DFT results

Q: What does TM give for O substituting for P (site 3 of 5) in TaNb7P8 (space group Cmm2) (12.5% O)?
A: The density of electronic states g(E) within roughly 0.4 eV on either side of the Fermi level is 0.351 states/eV per atom.

Q: What does GGA-PBEsol give for the Ni(Au) defect in tetragonal Au2Mg2Ba (space group I4/mmm) (1/10 substitution)?
A: The density of electronic states g(E) within roughly 0.4 eV on either side of the Fermi level is 0.520 states/eV per atom.

Q: What does r2SCAN+SOC give for tetragonal AlCoTi (space group I4mm)?
A: The density of electronic states g(E) within roughly 0.4 eV on either side of the Fermi level is 0.892 states/eV per atom.

Task: estimate the HSE result for the Ti(Ge)^{0} defect (next to 2 Ge and 8 Mo) in triclinic ordered TiMo4Ge1.5Si1.5 (space group P1) (supercell size: 32 atoms).
Answer: density of electronic states g(E) within roughly 0.4 eV on either side of the Fermi level 0.451 states/eV per atom

Task: estimate the GGA-PBEsol result for Hg substituting for In (9-fold site) in Y3PtIn5 (space group P31m) (1 in 15).
Answer: density of electronic states g(E) within roughly 0.4 eV on either side of the Fermi level 0.349 states/eV per atom

Q: What does HSE03 give for the Al(Cu) defect (12-fold site) in cubic Cu3Ti3O (space group Fd-3m) (1/12 substitution) (remark: doubtful: the average over energy may be far from the value at the Fermi level itself, and can even change the other way)?
A: The density of electronic states g(E) within roughly 0.4 eV on either side of the Fermi level is 0.664 states/eV per atom.

Q: What does HSE give for the Hf(i)^{0} defect in trigonal PdHf6As2 (space group P31m) (supercell size: 27 atoms)?
A: The density of electronic states g(E) within roughly 0.4 eV on either side of the Fermi level is 0.501 states/eV per atom.

Q: What does r2SCAN+rVV10 give for the Sb(Mo) defect (site 2 of 3) in trigonal Mo3TiSe2Te6 (space group P3m1) (16.7% Sb substitution)?
A: The density of electronic states g(E) within roughly 0.4 eV on either side of the Fermi level is 0.293 states/eV per atom.

Q: What does BEEF-vdW give for SrCaAg3 (space group Cmcm)?
A: The density of electronic states g(E) within roughly 0.4 eV on either side of the Fermi level is 0.471 states/eV per atom.

Task: estimate the r²SCAN result for the V(La)^{0} defect in tetragonal ordered LaRh2Ge1.5Si0.5 (space group P-4m2) (supercell size: 30 atoms).
Answer: density of electronic states g(E) within roughly 0.4 eV on either side of the Fermi level 0.547 states/eV per atom

Q: What does HSE give for tetragonal AlBa3O5 (space group I4/mcm)?
A: The density of electronic states g(E) within roughly 0.4 eV on either side of the Fermi level is 0.590 states/eV per atom.

Q: What does r²SCAN give for In substituting for Al in ReAl12 (space group Im-3) (4.17% In)?
A: The density of electronic states g(E) within roughly 0.4 eV on either side of the Fermi level is 0.253 states/eV per atom.

Task: estimate the GGA-PBEsol result for monoclinic ordered In0.5Al0.5P0.5Sb0.5 (space group P2_1/m).
Answer: density of electronic states g(E) within roughly 0.4 eV on either side of the Fermi level 0.333 states/eV per atom

Task: estimate the rMS-RPBEl result for a neutral Hf vacancy (site 1 of 3) in Hf3ZrN4 (space group R3m) (32-atom cell).
Answer: density of electronic states g(E) within roughly 0.4 eV on either side of the Fermi level 0.302 states/eV per atom

Q: What does r²SCAN give for Ba substituting for Sr in SrHg3 (space group P63/mmc) (16.7% Ba)?
A: The density of electronic states g(E) within roughly 0.4 eV on either side of the Fermi level is 0.536 states/eV per atom.

Task: estimate the AM05 result for a neutral Co vacancy in CoCuAl (space group P21/m) (24-atom cell).
Answer: density of electronic states g(E) within roughly 0.4 eV on either side of the Fermi level 0.791 states/eV per atom, spin polarization around the Fermi energy -51.35 %, net spin magnetisation per cell 9.078 μ_B and maximum spin magnetic moment on a single atom 1.370 μ_B

Q: What does HSE give for tetragonal AuFe2Hf5 (space group I4/mcm)?
A: The density of electronic states g(E) within roughly 0.4 eV on either side of the Fermi level is 0.632 states/eV per atom.

Task: estimate the rMS-RPBEl result for triclinic Zr7As4 (space group P-1).
Answer: density of electronic states g(E) within roughly 0.4 eV on either side of the Fermi level 0.673 states/eV per atom

Task: estimate the HSE03 result for the V(H)^{0} defect in trigonal Ni2H (space group P-3m1) (supercell size: 27 atoms) (remark: doubtful: the cells may be in different spin or electronic states, so their differences needn't come from the stated change).
Answer: density of electronic states g(E) within roughly 0.4 eV on either side of the Fermi level 0.301 states/eV per atom, spin polarization around the Fermi energy -44.62 %, net spin magnetisation per cell 11.87 μ_B and maximum spin magnetic moment on a single atom 0.816 μ_B

Q: What does TASK give for trigonal ordered TaSnS3.5Se0.5 (space group P3m1)?
A: The density of electronic states g(E) within roughly 0.4 eV on either side of the Fermi level is 0.272 states/eV per atom.

Task: estimate the r2SCAN+SOC result for the Mo(W) defect (15-fold site) in orthorhombic CoW3B3 (space group Cmcm) (1/18 substitution).
Answer: density of electronic states g(E) within roughly 0.4 eV on either side of the Fermi level 0.400 states/eV per atom

Q: What does r2SCAN+SOC give for tetragonal Zn2CuPd9 (space group P4/mmm)?
A: The density of electronic states g(E) within roughly 0.4 eV on either side of the Fermi level is 0.808 states/eV per atom.

Task: estimate the BEEF-vdW result for the V(Co)^{0} defect (14-fold site) in tetragonal Al5PtCo2Ru2 (space group P4mm) (supercell size: 40 atoms).
Answer: density of electronic states g(E) within roughly 0.4 eV on either side of the Fermi level 0.492 states/eV per atom and spin polarization around the Fermi energy 0.62 %

Task: estimate the HSE result for Ru substituting for Ir in MoIr2Al (space group P4/mmm) (1 in 16).
Answer: density of electronic states g(E) within roughly 0.4 eV on either side of the Fermi level 0.223 states/eV per atom